When the gas-phase dissociative ionization e⁻ + GeMe2(OMe) → GeMe(OMe)⁺ + CH3 + 2 e⁻ is calculated with PBE0-D3(BJ)//ωB97X-D3(BJ) (remark: not checked against measurements), the thermodynamic threshold (T = 0 K) is 9.72 eV.

When a Zn atom (bonded to 4 O; 3.46 Å from the defect) at an O vacancy (charge +2; the missing O was bonded to 2 In and 1 Zn; nearest metals Zn at 2.1 Å, In at 2.4 Å, In at 2.4 Å, Zn at 3.0 Å and In at 3.3 Å) in a-InGaZnO (In:Ga:Zn = 5:1:6) is calculated with HSE06 on r2SCAN geometries (remark: such values missed their lab check; a learned potential made the glass; includes a lasting rearrangement of the glass), the ⁶⁷Zn NMR quadrupolar coupling parameter C_Q is 18.3 MHz.

When Al on Si's site next to interstitial Cr in diamond cubic Si (space group Fd-3m) (charge +1, spin 2, about Cs symmetry, nucleus: Si with 3 Si at 2.35 to 2.37 Å, 1 Al at 2.55 Å and 1 Cr at 2.65 Å, 2.65 Å from the atom with the most spin, mean of 2 alike) is calculated with PBEsol on HSE06 geometries, the Voronoi spin population of the atom is 0.035 electrons.

When Ru on Ga's site in CuAu-ordered GaAlAs2 (space group P-4m2) (an ordered alloy) is calculated with DD-RSH-CAM, the shortest Ru–As separation, defect charge +1 is 2.35 angstrom, the Ru displacement from the ideal lattice site, charge state +1 is 0.04 angstrom, the shortest Ru–As separation, defect charge 0 is 2.39 angstrom, the Ru displacement from the ideal lattice site, charge state 0 is 0.02 angstrom, the shortest Ru–As separation, defect charge -1 is 2.40 angstrom and the Ru displacement from the ideal lattice site, charge state -1 is 0.02 angstrom.

We ran LAK on r2SCAN geometries on an O atom (bonded to 1 In, 1 Ga and 1 Zn; 2.99 Å from the defect) at an O vacancy holding one H (charge +1; as H on metal; the missing O was bonded to 2 In and 1 Ga; nearest metals Ga at 1.8 Å, In at 2.0 Å, In at 2.4 Å, Zn at 3.2 Å and Zn at 3.3 Å) in amorphous InGaZnO4 (cooled at 3 K/ps) (remark: such values missed their lab check; a learned potential made the glass) and found that its ¹⁷O quadrupole coupling C_Q (eQV_zz/h) is 5.52 MHz.

We ran r2SCAN+rVV10 with HSE06 band edges on silicon on the sulfur site in 2H-WS2 (space group P63/mmc) (remark: such peaks were too low in GaN) and found that its peak photon energy emitted if hole capture by the -2 charge state is radiative is 1.08 eV.

When amorphous indium gallium oxide (2:1 In:Ga) with one O replaced by N (mean over sites) is calculated with DD-PBE0 (remark: a learned potential made the glass; not checked against measurements, and a related check on crystals missed; a single hole may be bound too weakly), the effective electron correlation energy (U) is -0.03 eV.

We ran ωB97M-V//ωB97X-D3(BJ) on the dissociation of gaseous Si(CF3)Cl3 into SiCl3 and CF3 (remark: not checked against measurements) and found that its bond dissociation energy D_0 is 3.72 eV.

We ran HSE06-D3(BJ) on r2SCAN+rVV10 geometries on one H2O molecule on free-standing pristine monolayer InSe (at the transition state for passing through) (remark: bonds of the sheet break open) and found that its computed band gap at Γ for a periodic sheet of 64 atoms is 2.27 eV.

When the gas-phase reaction Ga(OEt)3 → Ga(OH)(OEt)2 + C2H4 is calculated with r2SCAN-D4//PBE0-D3(BJ) (remark: not checked against measurements), the one-step activation enthalpy at 298 K is 237.8 kJ/mol.

When Co dissolved interstitially in a-SiCN:H with 39% H (charge 0, mean over cells) is calculated with r2SCAN (remark: not checked against measurements; the glass is a bond-switching model), the migration energy barrier to a distance of 10 Å, referenced to the lowest site is 1.88 eV.

When lone strontium atom on a free-standing one-layer 1H-TaS2 membrane with one vacant S column (two S atoms missing) (where it lands) is calculated with rev-vdW-DF2 (remark: the same calculation in r2SCAN+rVV10 missed its lab check), the vertical distance from the sheet midplane is 2.89 angstrom.

When the reaction Ru(EtCp)(dmpd) → C14H19Ru* + H* (by C-H scission; Ru(EtCp)(dmpd) = (2,4-dimethylpentadienyl)(ethylcyclopentadienyl)ruthenium) on bare Cu(111) (0.88 nm² cell) is calculated with optB88-vdW//r2SCAN+rVV10 (remark: not checked against measurements), the reaction energy before product desorption, relative to the separated reactants is -0.63 eV.

We ran PBE0-D3(BJ) on gaseous Fe(guan)3 (guan: N,N'-diisopropyl-2-dimethylamidoguanidinato) (remark: a ground state's spin is unsure) and found that its energy of the doublet relative to the sextet is 68.7 kJ/mol and its energy of the quartet relative to the sextet is 69.4 kJ/mol.

When an O atom (bonded to 3 In and 1 Ga; 2.97 Å from the defect) at an O vacancy holding one H (charge -1; as H on metal; the missing O was bonded to 3 In; nearest metals In at 1.5 Å, In at 2.2 Å, Ga at 2.5 Å, In at 2.7 Å and In at 3.5 Å) in amorphous In-Ga-Zn oxide (In:Ga:Zn = 3:1:2) is calculated with LAK on r2SCAN geometries (remark: such values missed their lab check; a learned potential made the glass; it may ionize in a larger cell; metals trap two of the electrons, and in HSE06 such forms are almost never as stable as charge +1; includes a lasting rearrangement of the glass), the ¹⁷O quadrupole coupling C_Q (eQV_zz/h) is 2.51 MHz.

We ran transition-state theory on r2SCAN+rVV10 on the reaction [C5H7O2]* + Mo(cht)(CO)3 → [C5H7O2]Mo(cht)(CO)2* + CO (Mo(cht)(CO)3 = tricarbonyl(cycloheptatriene)molybdenum) at a full inhibitor layer of acetylacetone (enol) (bound by Hacac + NH2* → C5H7O2* + NH3; 3.4 per nm²) on amorphous Si3N4 with 4.3 NH2 and 4.3 NH per 100 Å² of surface (1.16 nm² cell, gas at 10 Pa) (remark: not checked against measurements; an unconfirmed saddle; its edge-sharing tetrahedra may be unusually reactive; one patch of a glass that a learned potential made; the slab has a lower form; with estimated vibrations) and found that its Arrhenius activation energy referenced to the adsorbed state at 250 °C is 1.36 eV, its log10 of the pre-exponential factor for the reaction from the adsorbed state in s⁻¹ at 250 °C is 13.2, its log10 of the surface reaction rate constant relative to the adsorbed state, k in s⁻¹, T = 250 °C is 0.1, its log10 of the reverse rate constant in s⁻¹ at 250 °C is 9.7 and its log10 of the fraction of impinging molecules that react at 250 °C is -12.6.

We ran HSE06 on an O vacancy with added 2 F near the interface of amorphous HfO2 on amorphous In2O3 (1.3 Å into the amorphous In2O3 from interface 1) (remark: one site in one model; a nearby site is lower; a lower state of another sort isn't counted; a lower structure may be missing; not checked against measurements) and found that its energy change on passivation, atoms exchanged with F2 molecules, Fermi level at midgap of amorphous In2O3 (negative if exothermic) is -4.08 eV and its ΔE_rxn for passivation from 2 HF releasing H2 (exothermic negative), at mid-gap E_F of amorphous In2O3 is 1.73 eV.

When a surface O atom (bonded to Ge, and to Si of the adsorbate; level with the adsorbate-free surface's top heavy atom) beside the adsorbed product of the step O-H* + SiH3(NiPr2) → O-SiH3* + HNiPr2 on Ge(100)-(2×1) with every dimer capped by one OH and one H, the OH groups aligned on one side of the row (coverage 0.78 per nm²) is calculated with r2SCAN+rVV10 (remark: the product may have lower forms), the O-Ge bond distance is 1.80 angstrom and the surface–adsorbate O–Si bond length is 1.64 angstrom.

When the surface reaction Al(N(CH3)2)I(ads) → Al(N(CH3)2)(ads) + I(ads) on Al3Sc(111) with Al/Sc termination is calculated with r2SCAN+rVV10//rev-vdW-DF2 (remark: the same calculation in rev-vdW-DF2 missed its lab check), the activation energy from the adsorbed reactant is 0.32 eV.

When the reaction Si2H6(g) → SiH3* + SiH3* (dissociative adsorption) at the two atoms of one dimer (bare Si and bare Si) on otherwise H-covered Si0.25Ge0.75(001)-2×1, strained to the lattice of Si (−3.0%) (2.36 nm² cell) is calculated with HSE06-D3(BJ)//r2SCAN+rVV10 (remark: r2SCAN+rVV10 missed its lab check on barriers; one random arrangement of the alloy), the activation energy with respect to the adsorbed reactant is 0.37 eV, the TS energy vs. separated reactants is -0.30 eV, the activation energy for the back reaction is 2.53 eV and the energetic span δE, max(E_j − E_i) with state j after state i is 0.37 eV.

We ran LAK on r2SCAN geometries on a Zn atom (bonded to 4 O; 2.69 Å from the defect) (the higher in coupling of 2 such) at an O vacancy holding one H (charge +1; as H on metal; the missing O was bonded to 2 In and 1 Zn; nearest metals Zn at 1.8 Å, In at 2.1 Å, Zn at 2.7 Å, In at 2.7 Å and Zn at 2.9 Å) in amorphous In-Zn oxide (In:Zn = 1:3) (remark: such values missed their lab check; a learned potential made the glass; includes a lasting rearrangement of the glass) and found that its ⁶⁷Zn NMR quadrupolar coupling parameter C_Q is 16.0 MHz.

When an adlayer of atomic Br on N-terminated ε-TaN(10-11) (1.12 nm² cell) is calculated with rev-vdW-DF2 (remark: the surface itself rearranges), the surface work function at 8.9 adsorbates/nm² is 5.34 eV, the q_Bader per adsorbate (average, 8.9 nm⁻²) is -0.48 e, the surface work function at 10.7 adsorbates/nm² is 5.39 eV and the q_Bader per adsorbate (average, 10.7 nm⁻²) is -0.47 e.

When the reaction OH* + nPrCOOH → C4H7O2* + H2O (nPrCOOH = butanoic acid) on methylated a-SiO2 (SiOCH model) with 2.8 Si-CH3 and 1.4 OH per nm² (1.45 nm² cell) is calculated with HSE06-D3(BJ)//r2SCAN+rVV10 (remark: not checked against measurements; one patch of a glass that a learned potential made; the slab may have a lower form), the reaction energy before product desorption, relative to the separated reactants is -0.48 eV, the overall reaction energy, separated reactants to separated products is -0.08 eV and the energy cost of desorbing the volatile by-product is 0.40 eV.

We ran scalar-relativistic MP2 on a pair of neutral Ar and Sc atoms in vacuum (lowest electronic state found, head-on collision, by centre-of-mass energy) (remark: not checked against measurements) and found that its distance of closest approach at 1000 eV is 0.471 angstrom and its distance of closest approach at 3000 eV is 0.3068 angstrom.